Calculated properties

At the PET-OMat-S (machine-learned potential) level, Ta3HfV2C6 (P4mm) shows a shear modulus (Hill average) of 178.4 GPa, a Young's modulus (Hill average) of 442.2 GPa, an elastic constant C11 of 526.9 GPa, an elastic constant C12 of 203.3 GPa, an elastic constant C13 of 129.9 GPa and an elastic constant C33 of 563.2 GPa.